At the DFT (PBEsol) level, the (11-20) surface of CoCu (R-3m) (6.1 Å film) shows a magnetic moment per atom of 0.84 μ_B/atom.
At the PET-OMat-S (machine-learned potential) level, corundum-type Ti2O3(0001) surface (4.7 Å thick film) shows a surface energy γ of 1.09 J/m2.